At the r2SCAN level, an unsupported (111) film with a thickness of 0.73 nm, made of cubic Mo (Im-3m) (8-atomic-layer slab, ordered Cl adsorption on the top side at a coverage of 5.8 × 10¹⁴ atoms/cm²) shows an adsorbate height h_Cl measured from the film's topmost atom of 1.61 angstrom and a shortest Cl–Mo adsorbate–substrate distance of 2.46 angstrom.